Calculated properties

Q: What does r2SCAN on r2SCAN+rVV10 geometries give for a surface N atom (bonded to H and Si, and to Si of the adsorbate; donating an H bond to N; level with the adsorbate-free surface's top heavy atom) beside the adsorbed product of the step N-H* + Si2H6 → N-SiH3* + SiH4 on β-Si$_{3}$N$_{4}$(0001) slab terminated by 6.0 NH$_{2}$ and 6.0 NH per square nanometer of surface (surface coverage 0.67 nm⁻²) (remark: the product may have lower forms)?
A: The Bader charge on N in the ground state is -2.03 e and the final-state Bader charge of N, including the core-hole charge is -1.60 e.

Q: What does r2SCAN on r2SCAN+rVV10 geometries give for an N atom (in a molecule with no bond to the surface; bonded to H, C and N; donating an H bond to O) of intact adsorbed 1,2,4-triazole on OH-terminated α-cristobalite SiO$_{2}$(101) bearing 4.9 single Si–OH groups per square nanometer (surface coverage 0.61 nm⁻²)?
A: The Bader charge on N in the ground state is -0.92 e, the final-state Bader charge of N, including the core-hole charge is -0.99 e and the Bader electron gain ΔN of the adsorbate in response to core ionization (overestimates the transferred charge) is 0.11.